DFT results

Q: What does RPBE + harmonic transition-state theory on rescaled rev-vdW-DF2 geometries and vibrations give for F diffusion into the Si-terminated ZrSi2(021) surface (lattice constants c < a < b, 1.6 F atoms/nm², from the most stable on-surface site down to the most stable site within 2.58 Å of the surface) (remark: not checked against measurements)?
A: The decimal logarithm of the rate constant k in reciprocal seconds at 200 °C is -18.2, the decimal logarithm of the rate constant k in reciprocal seconds at 300 °C is -12.8 and the decimal logarithm of the rate constant k in reciprocal seconds at 400 °C is -9.1.

Task: estimate the r²SCAN+rVV10 + harmonic transition-state theory on rescaled rev-vdW-DF2 geometries and vibrations result for B migration toward the interior of iridium at its stepped (211) surface (1.4 B nm⁻², initial state: lowest-energy site ≤ 2.15 Å deep, final state: lowest-energy site 2.15–4.3 Å deep) (remark: not checked against measurements).
Answer: decimal logarithm of the rate constant k in reciprocal seconds at 200 °C -13.6, decimal logarithm of the rate constant k in reciprocal seconds at 300 °C -9.0 and decimal logarithm of the rate constant k in reciprocal seconds at 400 °C -5.7

Q: What does rev-vdW-DF2 + harmonic transition-state theory give for inward diffusion of N at the Sc-terminated ScSi(010) surface (axes c < a < b, 1.7 N atoms/nm², from its most stable site on the surface to that up to 2.15 Å deep) (remark: not checked against measurements; run without spin, though it may be magnetic)?
A: The decimal logarithm of the rate constant k in reciprocal seconds at 200 °C is -4.3, the decimal logarithm of the rate constant k in reciprocal seconds at 300 °C is -1.3 and the decimal logarithm of the rate constant k in reciprocal seconds at 400 °C is 0.8.

Task: estimate the r²SCAN+rVV10 + harmonic transition-state theory on rescaled rev-vdW-DF2 geometries and vibrations result for hydrogen in-diffusion at Rh(100) (most weakly bound H of a 15.5 atoms/nm² adlayer (9 per cell), others left on the surface, from its most stable site ≤2.15 Å deep to the most stable one 2.15–4.3 Å deep, no tunneling) (remark: not checked against measurements).
Answer: decimal logarithm of the rate constant k in reciprocal seconds at 200 °C 8.0, decimal logarithm of the rate constant k in reciprocal seconds at 300 °C 8.8 and decimal logarithm of the rate constant k in reciprocal seconds at 400 °C 9.4

Q: What does rev-vdW-DF2 + harmonic transition-state theory give for outward diffusion of F at the Ni/Si-terminated NiSi(010) surface (axes b < a < c, the most weakly bound atom of an adsorbed layer of 5.2 F atoms/nm² (3 per cell), with the others left on the surface, from its most stable site 2.15 to 4.3 Å deep to that up to 2.15 Å deep) (remark: not checked against measurements; a whole plane shifted sideways, so it may depend on the slab's size)?
A: The decimal logarithm of the rate constant k in reciprocal seconds at 200 °C is 3.3, the decimal logarithm of the rate constant k in reciprocal seconds at 300 °C is 4.9 and the decimal logarithm of the rate constant k in reciprocal seconds at 400 °C is 6.1.